Benchmark for DyNiB4 (I4/mmm)

### Lattice constant a
| source | value | notes |
|---|---|---|
| DFT-PBE | 7.526 Å | calculated |
| experiment | 7.536 Å | 298 K |

### Lattice constant c
| source | value | notes |
|---|---|---|
| DFT-PBE | 8.509 Å | calculated |
| experiment | 8.522 Å | 298 K |